crystal & system & theory & remark & result \\
\hline
[TaO(OH)$_3$(H$_2$O)$_2$](aq) + C$_6$H$_9$N$_3$O$_2$ ⇌ [TaO(C$_6$H$_8$N$_3$O$_2$)(OH)$_2$](aq) + 3 H$_2$O & ligand, in any protonation state: L-histidinate & PBE0-D3(BJ)/SMD//B3LYP-D4 with no outer waters & not checked against measurements, and ωB97M-V/SMD's mean absolute error on binding constants is 9.3 log units & decimal logarithm of the equilibrium constant K at 25 °C 10.3 \\
the aqueous equilibrium [WO4]²⁻ + C4H6O5 ⇌ [WO2(C4H3O5)(OH)]²⁻ + H2O & ligand, in any protonation state: L-malate & LC-ωPBE-D3(BJ)/SMD//B3LYP-D4 with no outer waters & not checked against measurements, and ωB97M-V/SMD's mean absolute error on binding constants is 9.3 log units & decimal logarithm of the equilibrium constant K at 25 °C 15.8 \\
solution-phase reaction [TaO(OH)$_4$(H$_2$O)]⁻ + C$_4$H$_6$O$_5$ ⇌ [Ta(C$_4$H$_3$O$_5$)(OH)$_3$]⁻ + 3 H$_2$O in water & ligand, in any protonation state: L-malate & r²SCAN-D4/SMD//B3LYP-D4 with 12 explicit outer waters & not checked against measurements, and ωB97M-V/SMD's mean absolute error on binding constants is 2.5 log units & decimal logarithm of the equilibrium constant K at 25 °C 12.3 \\
[Ge(C$_6$H$_4$O$_2$)(OH)$_3$]⁻ + C$_6$H$_6$O$_2$ = [Ge(C$_6$H$_4$O$_2$)$_2$(OH)(H$_2$O)]⁻ + H$_2$O (aqueous) & ligand, in any protonation state: catecholate & PBE0-D3(BJ)/SMD//B3LYP-D4 with no outer waters & not checked against measurements, and ωB97M-V/SMD's mean absolute error on binding constants is 9.3 log units & decimal logarithm of the equilibrium constant K at 25 °C 0.7 \\
complexation reaction [MoO(OH)$_3$(H$_2$O)] + H$_4$SiO$_4$ → [MoO(H$_3$SiO$_4$)(OH)$_2$(H$_2$O)$_2$] in water & ligand, in any protonation state: silicate & ωB97M-V/SMD//B3LYP-D4 with 12 explicit outer waters & not checked against measurements, and ωB97M-V/SMD's mean absolute error on binding constants is 2.5 log units & decimal logarithm of the equilibrium constant K at 25 °C -0.1; standard-state reaction Gibbs free energy (25 °C) 0.5 kJ mol⁻¹ \\